Crystal  Space group  Functional  Result
FeIrO<sub>6</sub>Sn  P-31c  r2SCAN+U  magnitude of the Ir quadrupole coupling constant 193 MHz; maximum iridium nuclear quadrupole resonance (NQR) frequency 96.6 MHz
MgHfPt2  P4/mmm  r²SCAN  magnitude of the Hf quadrupole coupling constant 86.9 MHz; maximum hafnium nuclear quadrupole resonance (NQR) frequency 18.6 MHz; electric field gradient (EFG) V<sub>zz</sub> at platinum nuclei -2.22 ×10²¹ V/m²; asymmetry parameter η of the Pt EFG tensor 0.00